Q: What does r2SCAN meta-GGA give for a random alloy of Fe0.25Cr0.75 (Im-3m, #229) (remark: One of its two starts of the spins gave no result, and may have been far lower, so its energies are only upper limits)?
A: The mean magnitude of m_s(Cr) inside atomic spheres is 2.26 Bohr magnetons and the mean magnitude of m_s(Fe) inside atomic spheres is 2.95 Bohr magnetons.

Task: estimate the r2SCAN meta-GGA result for a random alloy of Al0.25Mn0.75B2 (P6/mmm, #191).
Answer: mean magnitude of m_s(Mn) inside atomic spheres 3.03 Bohr magnetons

Task: estimate the r2SCAN+U result for a random alloy of V0.25Ru0.75O2 (P42/mnm).
Answer: mean magnitude of m_s(Ru) inside atomic spheres 0.89 Bohr magnetons and mean magnitude of m_s(V) inside atomic spheres 0.89 Bohr magnetons

Task: estimate the r2SCAN meta-GGA result for a random alloy of GdAl0.125Ga0.875O3 (Pnma).
Answer: mean magnitude of m_s(Gd) inside atomic spheres 6.86 Bohr magnetons